Simulation summary

Formula & System & Functional & Remark & ΔVL on adsorption with respect to the adsorbate-free substrate [eV] \\
\hline
Si(100)-(2×1), with one H on each dimer atom & reacted CF2 (turned into CHF2 (with H from the slab, on Si)), coverage 0.85 per nm² & r²SCAN on r²SCAN+rVV10 geometries & other products may be lower & 0.14 \\
non-crystalline SiO$_{2}$ carrying 4.1 OH per nm² of surface & adsorbed product of the step O-SiH(NMe2)2* → O-SiH2(NMe2)* + MeN=CH2 (earlier: SiH(NMe2)3 binds at O-H and loses NMe2 as HNMe2), θ = 0.69 nm⁻² & r²SCAN on r²SCAN+rVV10 geometries & one small patch, and a learned potential made the glass; the surface is metastable, as it has a lower form; the product may have lower forms & -0.16 \\
non-crystalline Al$_{2}$O$_{3}$ carrying 7.2 OH per nm² of surface & intact adsorbed benzaldehyde, θ = 0.90 nm⁻² & r²SCAN on r²SCAN+rVV10 geometries & one small patch, and a learned potential made the glass; the surface is metastable, as it has a lower form & -0.67 \\
hydroxylated ($\bar{1}$11) face of monoclinic-phase HfO$_{2}$ bearing 2.3 terminal and 2.3 bridging OH groups per square nanometer & intact adsorbed Hf(OMe)4, θ = 0.76 nm⁻² & r²SCAN on r²SCAN+rVV10 geometries & a bond of the surface opens & -0.65 \\
clean monoclinic ZrO$_{2}$($\bar{1}$11) surface & reacted Zr(NMe2)4 (split into C6H18N3Zr (on O and Zr) and C2H6N (on Zr)), θ = 0.75 nm⁻² & r²SCAN on r²SCAN+rVV10 geometries & other products may be lower & -0.76 \\
GaAs(110), with one OH on each top Ga and one H on each top As & adsorbed product of the step O-H* + HfCl4 → O-HfCl3* + HCl, coverage 0.74 per nm² & r²SCAN on r²SCAN+rVV10 geometries & the surface is metastable, as it has a lower form; the product may have lower forms & 0.81 \\
Si0.5Ge0.5(100)-(2×1), with one H on each dimer atom & reacted SF6 (split into F4S (with no bond to the surface) and 2 × F (on Si)), coverage 0.82 per nm² & r²SCAN on r²SCAN+rVV10 geometries & one random arrangement of the alloy; other products may be lower & 0.29 \\
(0001) surface of β-Si$_{3}$N$_{4}$ with NH$_{2}$ and NH coverages of 6.0 and 6.0 nm⁻² & adsorbed product of the step N-Hf(NMe2)3* + NH3 → N-Hf(NH2)(NMe2)2* + HNMe2 (earlier: Hf(NMe2)4 binds at N-H and loses NMe2 as HNMe2), θ = 0.67 nm⁻² & r²SCAN on r²SCAN+rVV10 geometries & the product may have lower forms & 0.62 \\
bare amorphous InGaZnO$_{4}$ substrate & intact adsorbed SiMe3(NMe2), θ = 0.86 nm⁻² & r²SCAN on r²SCAN+rVV10 geometries & one small patch, and a learned potential made the glass & -1.21 \\
clean AlN(10$\bar{1}$0) slab & intact adsorbed InMe3, θ = 1.08 nm⁻² & r²SCAN on r²SCAN+rVV10 geometries & partly dissociated, with a bond stretched by over 18%; at best metastable, as a reacted form is lower & -0.41 \\
clean Ge(100)-p(2×2) surface with asymmetric dimers & intact adsorbed EtSH, θ = 0.78 nm⁻² & r²SCAN on r²SCAN+rVV10 geometries & - & -0.59 \\
clean InP(110) slab & intact adsorbed acetylacetone (enol), θ = 0.68 nm⁻² & r²SCAN on r²SCAN+rVV10 geometries & - & -0.99 \\
fluorinated wurtzite ZnO(10-10), with 11.9 F per nm² & reacted HfCl4 (split into Cl3Hf (on F, O and Zn) and Cl (on Zn)), θ = 0.75 nm⁻² & r²SCAN on r²SCAN+rVV10 geometries & the surface is metastable, as it has a lower form; other products may be lower & -0.16 \\
bare MgO(100) & intact adsorbed acetylacetone (enol), coverage 0.71 per nm² & r²SCAN on r²SCAN+rVV10 geometries & at best metastable, as a reacted form is lower & -0.64 \\